DFT results

| compound | system | method | remark | result |
|---|---|---|---|---|
| Al at the Σ3 (112)[1-10] symmetric tilt grain boundary in fcc Cu | one solute atom per 0.63 nm² | DFT (PBEsol) | the same calculation in r2SCAN missed its lab check | segregation energy from a substitutional site in bulk Cu (negative if bound) (most stable site) -0.11 eV |
| amorphous InGaZnO4 | In atom (bonded to 5 O; to 4 O without the defect; 3.68 Å from the defect) at interstitial H (charge -1; as H on metal; nearest metals Ga at 1.8 Å, In at 1.9 Å, Ga at 2.7 Å, Zn at 3.0 Å and In at 3.1 Å) | DFT (r2SCAN) | not checked against measurements; a learned potential made the glass; usually not the lowest form at this charge; without the cell's charged background, about 0.2 eV higher per unit of positive charge; with the core hole its sign may differ | initial-state In 1s binding-energy shift (relative to its element's mean in the defect-free film) -0.24 eV; initial-state In 1s binding-energy shift (relative to the same atom without the defect) -0.10 eV |
| isomerization of the cyclic adsorbate cyclo[CCCCHCHCH]* to ring-opened CCHCHCHCC* on Ir(211) | - | rev-vdW-DF2 | - | C-C distance in the transition state (breaking bond) 1.81 Å; magnitude of the transition state's imaginary frequency (rigid slab) 272 cm-1; net Bader charge on the adsorbate in the transition state -0.72 e; zero-point correction to the forward barrier -0.08 eV |
| reaction HiPr-amd* → iPr-amd* + H* on Ni/Si-terminated NiSi(111) | HiPr-amd: N,N'-diisopropylacetamidine, iPr-amd: N,N'-diisopropylacetamidinate | RPBE//rev-vdW-DF2 | not checked against measurements | reaction energy (each species adsorbed separately) -0.40 eV |
| gas-phase reaction TeClI → TeCl + I | - | a collision-limit estimate on ωB97M(2)//PBE0-D3(BJ) | not checked against measurements; spin-orbit coupling is treated only roughly | log10 of an upper bound on the high-pressure rate constant in s⁻¹ (200 °C) -2.0; log10 of an upper bound on the high-pressure rate constant in s⁻¹ (300 °C) 1.0; log10 of an upper bound on the high-pressure rate constant in s⁻¹ (400 °C) 3.1 |
| the reaction dmbd* + O* → CH3C(CH2)C(CH2)CH2* + OH* on Ru(10-15) | dmbd: 2,3-dimethylbutadiene | r2SCAN+rVV10//rev-vdW-DF2 | not checked against measurements | reaction energy (each species adsorbed separately) 0.13 eV |
| water-solvated [Ta(C2H4NO2)(OH)4] complex | distorted octahedral, singlet, ligand bound by 1 O on N and 1 carbonyl O, protonated at amide N; ligand, in any protonation state: acetohydroxamate | B3LYP-D4/C-PCM with no outer waters | - | O-H bond length of the most positive H 0.969 Å; zero-point energy 311.6 kJ/mol; coordination number of Ta 6 |
| Zr-doped rutile TiO2 (1 Zr replacing Ti in 8 formula units) | coherent epitaxial (101) film on IrO2 substrate, space group P-1, parent rutile axes, single-domain state at 0 K, strain held fixed | r2SCAN+rVV10 with PBEsol's Born charges and ε∞ | this method missed its lab check; for one orientation of the dopants; undoped rutile TiO2 comes out much too soft | permittivity between fields of ±1 MV/cm (normal to the film) 262; polarization induced by 1 MV/cm (normal to the film) 23.09 μC/cm²; energy density stored at 1 MV/cm (normal to the film) 8.58 J/cm³ |